{"formula": "CoSi", "sg": "P213", "case": "free-standing 0.62 nm thick (110) film, 12 atomic layers, both faces Si-terminated and cut 0.58 Å above the next Co/Si layer, with 3.7 H atoms/nm² adsorbed in an ordered layer on the top face, 300 K, current along [1-10]", "xc": "DFT (r2SCAN)", "remark": "not checked against measurements; magnetic here, unlike the bulk, perhaps spuriously; functionals differ widely on its moments", "width-normalized ballistic conductance at ΔE_F = -0.2 eV [G₀/nm]": 2.13, "width-normalized ballistic conductance at ΔE_F = -0.1 eV [G₀/nm]": 1.47, "width-normalized ballistic conductance at ΔE_F = +0.1 eV [G₀/nm]": 1.06, "width-normalized ballistic conductance at ΔE_F = +0.2 eV [G₀/nm]": 1.48}
{"formula": "first-formed intermediate in the aqueous reaction of HF2⁻ with the SiO2 model cluster Si(OSiH3)F2-OSiH3 that breaks the silicon–oxygen bond", "case": "6 further explicit waters, etchant at 1 mol/L, associative path; at this point: adduct", "xc": "ωB97M-V/SMD//B3LYP-D4", "Wiberg bond index of the Si–O bond to the leaving group": 0.67, "IAO net charge q(Si) of the central atom [e]": 1.99, "IAO-derived partial atomic charge on the O being displaced [e]": -1.01}